DFT results

Task: estimate the r2SCAN+rVV10 result for ZnN₆ (space group P2₁/c).
Answer: modulus of rigidity (G) 12 GPa and elastic modulus (E) 33 GPa

Q: What does Boltzmann equation in the hybrid HSE06 give for Ca2Sn (space group Pnma) (temperature: 300)?
A: The direction-averaged lattice thermal conductivity κ_lat at 300 K from the HSE06 phonon BTE is 1.39 W/(m·K), the lowest directional lattice thermal conductivity at 300 K from the Boltzmann transport equation with HSE06 is 1.24 W/(m·K), the κph anisotropy ratio (max/min, 300 K, HSE06-BTE) is 1.27, the average phonon linewidth-to-frequency ratio at 300 K from the Boltzmann transport equation with HSE06 is 2.23 % and the wave-like tunneling fraction of κL at 300 K from the Boltzmann transport equation with HSE06 is 8.80 %.